DFT results

r2SCAN gives CoZn in Pmma an atomic volume of 12.0 Å^3/atom.
r2SCAN predicts that Mg13GeO12 in R-3m has an E_f of -2.73 eV atom⁻¹.
HSE06 gives Ca2In2O5 in Cmcm a net magnetic moment μ of 0.00 μB/atom.
PBEsol gives MgTi6In in Fm-3m an atomic volume of 17.3 Å^3/atom.
Boltzmann equation in PET-MAD, on a structure that the potential relaxed and DFT didn't gives CaPdO2 in C2/m (temperature: 300) a coherence fraction κC/κL at room temperature (MLIP, BTE) of 0.60 %, a relative weight of the four-phonon channel in the scattering of phonons that carry heat, from MLIP-based Boltzmann transport at room temperature of 4.8 %, a mean free path above which phonons carry half of the heat at room temperature (Boltzmann transport, machine-learned potential) of 43.6 nm, a BTE-calculated a-axis lattice thermal conductivity κL at room temperature using a machine learning potential (MLP) of 10.35 W m⁻¹ K⁻¹, a b-axis lattice thermal conductivity at room temperature (machine-learned interatomic potential, phonon BTE) of 37.26 W m⁻¹ K⁻¹ and a κL along c at room temperature (MLIP-BTE) of 15.06 W m⁻¹ K⁻¹.
r²SCAN, for the best-conducting or the mean polarisation gives PdBe2 in P63/mmc (remark: above a zero of ε1 at 4.37 eV that is too damped to count) an Epl of the lowest plasmon mode (best-conducting or average polarization) of 20.64 eV.
r2SCAN predicts that LuPdCu3Sn in R3m has a density of 10.39 g/cm³, an E_compound − E_competing phases of 28 meV per atom, a cohesive energy of 4.31 eV atom⁻¹ and a total density of states (TDOS) at EF of 0.052 per eV per atom.
r2SCAN predicts that SrMg3Zn2 in P6/mmm has a bulk elastic modulus of 39 GPa.